When the (110) surface of copper scandium zirconium sulfide (CuScZrS₄) [Imma, #74] is calculated with r2SCAN, the E_vac − E_VBM is 5.6 eV.
When gallium molybdenum telluride (GaMoTe₂) [Pnnm, #58] is calculated with r2SCAN+rVV10, the calculated band gap is 0.4 eV.
We ran r2SCAN on Ti7B10C2 [P-6m2] and found that its heat of formation is -1.1 eV per atom.
We ran r2SCAN, by a search for non-collinear orders on manganese boride (Mn₃B) [Cmcm, #63] and found that its net moment μ_net with unconstrained spin directions is 0.00 μB per formula unit.
We ran r2SCAN on SrZr2O5 [Cmcm] and found that its total magnetic moment per atom is 0.0 μB per atom.
When manganese tin germanide (Mn₂SnGe) [Cmcm, #63] is calculated with r2SCAN, the largest local moment is 3.63 μ_B, the volume magnetization μ0M is 0.00 T, the magnitude of the spin polarisation of the Fermi-level density of states is 0.00 % and the FM stabilisation energy against the most favourable competing order is -66 meV per magnetic atom.
We ran HSE06 on CaCuO2 [P4/mmm] and found that its calculated Eg^dir is 3.08 eV.
We ran r2SCAN on CoPd5Si2 [P-1] and found that its modulus of rigidity is 28 GPa and its modulus of elasticity in tension is 81 GPa.